r²SCAN + spin-orbit coupling gives Ba$_{4}$TeSe$_{3}$ (space group Pmmm) a spin splitting of the valence band of 0.00 meV, a valence-band spin-splitting strength α$_{v}$ of 0.00 eV Å, a spin-splitting energy ΔE (CB) of 0.00 meV and a spin-splitting parameter α of the conduction band of 0.00 eV Å. r²SCAN + spin-orbit coupling predicts that AgRhSnS$_{4}$ (space group Imma) has a spin splitting of the valence band of 0.00 meV, a valence-band spin-splitting strength α$_{v}$ of 0.00 eV Å, a spin-splitting energy ΔE (CB) of 0.00 meV and a spin-splitting parameter α of the conduction band of 0.00 eV Å.